Simulation summary

Q: What does PBEsol at r2SCAN's lattice give for Ge substituting for Si neighboring an O self-interstitial (Ge<sub>Si</sub>–O<sub>i</sub>) in low quartz (silica) (charge state 0, C1 symmetry)?
A: The bond length O-O (at the defect) is 1.473 Å.